According to r2SCAN+rVV10, melt-quenched amorphous Al<sub>25.8</sub>Si<sub>13.7</sub>B<sub>3.4</sub>O<sub>28.5</sub>N<sub>28.5</sub> (remark: a learned potential made the glass) has a harmonic phonon specific heat at 500 K of 1.01 J/(g K) and a harmonic phonon specific heat at 600 K of 1.07 J/(g K). At the r2SCAN+rVV10 level, amorphous silicon lanthanum oxide (La/(Si+La) = 0.23) (remark: a learned potential made the glass) shows a site-averaged La Born charge of 3.86 e, a site-averaged O Born charge of -1.80 e and a site-averaged Si Born charge of 3.26 e. According to r2SCAN+rVV10, melt-quenched amorphous boron-carbon (51 at.% B and 49 at.% C, mass density 1.772 g cm⁻³) (remark: a learned potential made the glass; this method failed its lab check; its conductivities tend to be low) has an Allen-Feldman thermal conductivity at 300 K of 1.39 W/m-K and a coefficient of thermal diffusivity at 300 K of 0.777 mm²/s. According to r²SCAN, S on O's site in amorphous La2Hf2O7 (mean over sites) (remark: the same calculation in HSE06 failed its lab check; a learned potential made the glass) has a (+/2+) charge transition level above the VBM of 1.85 eV, a (0/+) charge transition level above the VBM of 0.69 eV, a (−/0) charge transition level above the VBM of 3.91 eV and a (0/2+) charge transition level above the VBM of 1.27 eV.